Computed values

Task: estimate the r2SCAN+rVV10 result for the reaction O-H* + Ti(NMe2)4 → O-Ti(NMe2)3* + HNMe2 (Ti(NMe2)4 = tetrakis(dimethylamido)titanium) on Cu2O(100) with 5.6 bridging OH per nm² (a model of copper's native oxide) (1.43 nm² cell) (remark: not checked against measurements).
Answer: reaction energy with the products still adsorbed, referenced to the separated reactants -1.79 eV, reaction energy between isolated reactants and isolated products -1.67 eV and energy cost of desorbing the volatile by-product 0.12 eV